SiS<sub>2</sub> (silicon disulfide) in C222<sub>1</sub> was studied in evGW0@r2SCAN, where its calculated smallest direct gap equals 4.565 eV.
Within r2SCAN50, AlGaAsSb in Pmm2 is found to have a calculated smallest direct gap of 3.065 eV.
Within SCAN0, Zn<sub>5</sub>Cd<sub>2</sub>MgTe<sub>8</sub> in P3m1 is found to have a calculated smallest direct gap of 2.712 eV.
CdMgSSe in R3m ((0001) in-plane biaxial strain of -2.25%) was studied in PBEsol+D3, where its calculated smallest direct gap equals 1.276 eV.